Calculated properties

* cubic Au1 Pd1 Sn1 Y1 (space group F-43m): r2SCAN unscreened Drude plasma energy 5.37 eV, lowest plasmon frequency 12.48 eV, plasmonic figure of merit −ε′/ε″ at 633 nm 1.4, solar absorptivity of the opaque material 36 %, visible light transmittance of a 10 nm film 44 %, mean imaginary part of the interband dielectric function from 800 to 2500 nm 38
* Cs2Th(AsO4)2 (space group I41/amd): r2SCAN single-crystal elastic constant C11 133 GPa, single-crystal elastic constant C12 47.4 GPa, single-crystal elastic constant C13 42.7 GPa, single-crystal elastic constant C33 104 GPa, single-crystal elastic constant C44 19.1 GPa, single-crystal elastic constant C66 26.5 GPa